When NbMn2Te6 in C2/m is calculated with r²SCAN+rVV10, the magnetization M is 0.53 Bohr magnetons per atom. We ran AM05 on Pb$_3$S$_2$Te in C2/m, No. 12 (C2/m order) and found that its computed E$_{gap}$ is 0.52 eV. We ran r2SCAN on Na$_4$Si$_3$Ge in Pmm2, No. 25 (+1% biaxial strain in the (010) plane, other dimensions held) and found that its density of states N(E) averaged over approximately E$_F$ ± 0.2 eV is 0.262 states/eV per atom, its strain energy E$_s$ is 1.453 meV per atom and its direction-averaged in-plane stress σ$_{ip}$ (positive for tension) is 0.899 GPa. When Zn$_4$NiAuGa$_2$ in P4/mmm, No. 123 is calculated with HISS, the density of states N(E) averaged over approximately E$_F$ ± 0.2 eV is 0.225 states/eV per atom. We ran MACE-MPA-0 (machine-learned potential) on fluorite-type PtAl2 in Fm-3m and found that its G$_{Hill}$ is 36.96 GPa, its E$_{Hill}$ is 100.3 GPa, its C$_{11}$ is 152.6 GPa, its C$_{12}$ is 99.71 GPa, its C$_{44}$ is 46.23 GPa and its Poisson's ratio ν$_H$ in the Hill approximation is 0.357. When NiAu$_7$ in I4/mmm, No. 139 is calculated with SevenNet-0 (machine-learned potential) (remark: doubtful), the incompressibility is 131 GPa. When WPt3 in Pm-3n is calculated with HSE06, the formation energy from the elements is -0.19 eV atom⁻¹. When YNi$_2$P$_2$ in P4/nmm, No. 129 is calculated with LDA, the formation energy from the elements is -1.14 eV atom⁻¹. When Ga$_6$AlP$_6$As in R3m, No. 160 (at 2 GPa) is calculated with HSE06, the computed E$_{gap}$ is 1.96 eV. We ran PET-OMat-S (machine-learned potential) on Sc$_5$Ga$_3$N$_8$ in P2/m, No. 10 and found that its formation energy from the elements is -1.21 eV atom⁻¹. When In$_2$CN$_2$O$_2$ in P6$_3$/mmc, No. 194 is calculated with r2SCAN, the electron effective mass is 0.41 mₑ. When Ti2Ta2CoAl7 in Imm2 (-0.5% biaxial strain in the (001) plane) is calculated with SOGGA, the computed E$_{gap}$ is 0.00 eV. When Ti2NbSiGe5 in C2 (at 8 GPa) is calculated with PBEsol, the density of states N(E) averaged over approximately E$_F$ ± 0.2 eV is 0.312 states/eV per atom. When V3GaC in Pm-3m is calculated with PET-OMat-S (machine-learned potential) (remark: without LO-TO splitting), the highest optical phonon frequency at Γ is 750 cm⁻¹. When CdI3 in C2 (+0.8% biaxial strain in the (100) plane) is calculated with PBEsol, the strong-absorption edge at α = 10 × 10⁴ cm⁻¹ is 2.161 eV, the reflectance (589 nm) is 30.24 %, the 589 nm refractive index is 3.415, the optical extinction coefficient at a wavelength of 589 nm is 0.297, the 193 nm refractive index is 2.159 and the optical extinction coefficient at a wavelength of 193 nm is 1.210. We ran HSE06 on GeSn3 in Pmmn (remark: doubtful: it includes the strain energy of another functional's geometry) and found that its formation energy from the elements is 0.03 eV atom⁻¹. When BeZnO$_2$ in I$\bar{4}$2d, No. 122 is calculated with LDA, the formation energy from the elements is -2.37 eV atom⁻¹. We ran PBEsol on PbAg$_2$GeS$_3$Se in P2$_1$, No. 4 and found that its hole conductivity effective mass (directional harmonic mean) is 0.355 mₑ. When Hf3Se4Te2 in C2/m (at 1 GPa) is calculated with r²SCAN+D3(BJ) (remark: doubtful: the gap is so narrow that the bands may be crossed or inverted), the computed E$_{gap}$ is 0.12 eV. We ran r²SCAN-L on Sr$_2$IrInO$_6$ in C2/m, No. 12 and found that its magnetization M is 0.20 Bohr magnetons per atom. We ran PBEsol on Cu$_2$CrGeSe$_4$ in I$\bar{4}$2m, No. 121 and found that its mean atomic volume is 21.6 Å³/atom. When Rh$_8$Ge in I4/mmm, No. 139 is calculated with PBEsol, the mean atomic volume is 13.6 Å³/atom. When InAl$_4$BN$_6$ in Cm, No. 8 is calculated with PET-MAD-S 1.6 (machine-learned potential) (remark: without LO-TO splitting), the highest optical phonon frequency at Γ is 921 cm⁻¹. We ran OFR2 on CaO$_2$ (calcium dioxide) in Pna2$_1$, No. 33 and found that its computed lowest direct band-gap energy E$_{dir}$ is 3.592 eV.